Computed values

Within DFT-PBEsol, WMoSi2C4 [P3m1] (-1% uniaxial strain along [0001]) is found to have a D(E) averaged from about 0.2 eV below to about 0.2 eV above E_F of 0.380 states/eV per atom, an energy difference ΔE with respect to the unstrained lattice of 1.432 meV per atom and a uniaxial stress σ (positive in tension) of -4.097 GPa.
Al5P2As2Sb [R3m] (at p = 3 GPa) was studied in MACE-MPA-0 (machine-learned potential), where its atomic volume equals 22.5 A^3/atom.
Ba2Au3Ga [Pmm2] was studied in DFT-PBEsol, where its bulk modulus equals 51 GPa.
calcium bismuth nitride (CaBiN) [Pmmn] was studied in DFT-r2SCAN (remark: without LO-TO splitting), where its highest-frequency Γ mode without LO–TO splitting equals 533 cm⁻¹.